DFT results

We ran GGA-PBE on ordered Sn₀.₅Ge₀.₅C₇ (P4̄m2) ((001) in-plane biaxial strain of -1%) and found that its static dielectric constant ε0 is 7.9.